Computed values

With ωB97X-D3(BJ), we obtain for the transition state of the gas-phase insertion RhH(CO)4 + SiH2 → Rh(SiH3)(CO)4 (singlet path, step 2 of 2) a Rh-H distance (bond that the reaction breaks) of 1.89 Å, a Rh-H Mayer bond order (bond that the reaction breaks) of 0.36, a Rh-Si distance (bond that the reaction forms) of 2.85 Å, a Rh-Si Mayer bond order (bond that the reaction forms) of 0.45, a Si-H distance (bond that the reaction forms) of 1.62 Å and a Si-H Mayer bond order (bond that the reaction forms) of 0.56. Calculations on the ligand redistribution Rh(CH$_2$CHCH$_2$)(CO)$_2$(g) + AlH$_3$(g) → RhH(CO)$_2$(g) + AlH$_2$(CH$_2$CHCH$_2$)(g) with ωB97X-D3(BJ) yield a Rh-H distance (new bond in the first product) of 1.52 Å, a Rh-H Mayer bond order (new bond in the first product) of 0.92, a Hirshfeld charge on the Rh in the first product of 0.08 e, a Al-C distance (new bond in the second product) of 2.01 Å, a Al-C Mayer bond order (new bond in the second product) of 1.56 and a Hirshfeld charge on the Al in the second product of 0.39 e. Calculations on the gas-phase silylation RhH(CO)4 + Si2H6 → Rh(SiH3)(CO)4 + SiH4 with ωB97X-D3(BJ) yield a Rh-H distance (reacting bond in the first reactant) of 1.58 Å, a Rh-H Mayer bond order (reacting bond in the first reactant) of 0.78, a Hirshfeld charge on the Rh in the first reactant of 0.16 e, a Si-Si distance (reacting bond in the second reactant) of 2.33 Å, a Si-Si Mayer bond order (reacting bond in the second reactant) of 0.95 and a Hirshfeld charge on the Si at the reaction site in the second reactant of 0.2 e. With PBE0-D3(BJ), we obtain for gaseous RhHF2 a Rh-H distance (centre to ligand) of 1.531 Å, a Rh-F distance (centre to ligand) of 1.837 Å, an intrinsic atomic orbital charge on the central Rh of 1.05 e and a Bader charge on the central Rh of 1.13 e. With ωB97X-D3(BJ), we obtain for the gas-phase ligand exchange RhCl(CO)2 + Si2H6 → RhH(CO)2 + SiH3SiH2Cl a Rh-H distance (new bond in the first product) of 1.52 Å, a Rh-H Mayer bond order (new bond in the first product) of 0.92, a Hirshfeld charge on the Rh in the first product of 0.08 e, a Si-Cl distance (new bond in the second product) of 2.06 Å, a Si-Cl Mayer bond order (new bond in the second product) of 1.11 and a Hirshfeld charge on the Si at the reaction site in the second product of 0.25 e. With ωB97X-D3(BJ), we obtain for the gas-phase reaction RhH(CO)$_4$ + HCl → RhCl(CO)$_4$ + H$_2$ a Rh-H distance (reacting bond in the first reactant) of 1.58 Å, a Rh-H Mayer bond order (reacting bond in the first reactant) of 0.78, a Hirshfeld charge on the Rh in the first reactant of 0.16 e, a H-Cl distance (reacting bond in the second reactant) of 1.28 Å and a H-Cl Mayer bond order (reacting bond in the second reactant) of 0.99. With ωB97X-D3(BJ), we obtain for gaseous RhH(PF3)2⁻ (doublet, anion of: hydridobis(trifluorophosphine)rhodium) a Rh-H distance of 1.620 Å, a Rh-P distance (center to ligand) of 2.121 Å, a smallest H-Rh-P angle of 92 degrees, a largest H-Rh-P angle of 93 degrees and a P-Rh-P angle of 128 degrees. Calculations on the pre-reactive complex in the gas-phase insertion reaction of RhH(CO)$_4$ with SiH$_2$ to give Rh(SiH$_3$)(CO)$_4$ (singlet) with ωB97X-D3(BJ) yield a Rh-H distance (bond that the reaction breaks) of 1.57 Å, a Rh-H Mayer bond order (bond that the reaction breaks) of 0.83, a Rh-Si distance (bond that the reaction forms) of 2.64 Å, a Rh-Si Mayer bond order (bond that the reaction forms) of 0.49, a Si-H distance (bond that the reaction forms) of 2.96 Å and a Si-H Mayer bond order (bond that the reaction forms) of 0.00. Calculations on the gas-phase ligand exchange RhCl(CO)2 + SiH(CH3)3 → RhH(CO)2 + SiCl(CH3)3 with ωB97X-D3(BJ) yield a Rh-H distance (new bond in the first product) of 1.52 Å, a Rh-H Mayer bond order (new bond in the first product) of 0.92, a Hirshfeld charge on the Rh in the first product of 0.08 e, a Si-Cl distance (new bond in the second product) of 2.08 Å, a Si-Cl Mayer bond order (new bond in the second product) of 1.09 and a Hirshfeld charge on the Si in the second product of 0.39 e. Calculations on gaseous RhH(CO)3⁻ (doublet, anion of: tricarbonylhydridorhodium) with ωB97X-D3(BJ) yield a Rh-H distance of 1.585 Å, a Rh-C distance (center to ligand) of 1.909 Å, a C-Rh-C angle of 120 degrees and a C-Rh-H angle of 90 degrees. With PBE0-D3(BJ), we obtain for gaseous RhHCl2 (remark: a ground state's spin is unsure) a Rh-H distance (centre to ligand) of 1.519 Å, a Rh-Cl distance (centre to ligand) of 2.180 Å, an intrinsic atomic orbital charge on the central Rh of 0.69 e and a Bader charge on the central Rh of 0.76 e. Calculations on the gas-phase ligand exchange RhCl3 + AlH(CH3)2 → RhHCl2 + Al(CH3)2Cl with ωB97X-D3(BJ) yield a Rh-H distance (new bond in the first product) of 1.51 Å, a Rh-H Mayer bond order (new bond in the first product) of 0.94, a Hirshfeld charge on the Rh in the first product of 0.44 e, a Al-Cl distance (new bond in the second product) of 2.11 Å, a Al-Cl Mayer bond order (new bond in the second product) of 1.14 and a Hirshfeld charge on the Al in the second product of 0.58 e.